First-principles data

formula  symmetry  system  functional  remark  highest optical phonon frequency at Γ [1/cm]
Mg2SnO4  Cmc21  at 5 GPa  r²SCAN  without LO-TO splitting  726
Zr4AuAlN2  P-6m2, #187  -  HSE  without LO-TO splitting  515
Fe2Ni3Cu  P4/mmm  -  GGA-PBEsol  without LO-TO splitting  298
W3Cu2  I4/mmm, #139  -  GGA-PBEsol  without LO-TO splitting  215
Cs2SrZnBr6  Fm-3m, #225  -  CAM-B3LYP  without LO-TO splitting  176
NbMo2C2N  Amm2, #38  -  HISS  without LO-TO splitting  672
Ti3RuCN3  R3m, #160  -  PET-MAD-S 1.6 (machine-learned potential)  without LO-TO splitting  647
CoSb2-type iridium dinitride  -  ε_biax = -1.2% in the (010) plane  HSE  without LO-TO splitting  1008
RbCaSbCl6  P312, #149  -  r²SCAN  without LO-TO splitting  255
YScGa2  Amm2  -  HSE  without LO-TO splitting  225
L12 Pt3Al  -  under uniaxial strain of -2.25% in the [111] direction  MACE-MPA-0 (machine-learned potential)  without LO-TO splitting  208
MoSi2-type Au2Al  I4/mmm, #139  (001) biaxial strain, ε∥ = +1%, ε⊥ = 0  HSE12  without LO-TO splitting  180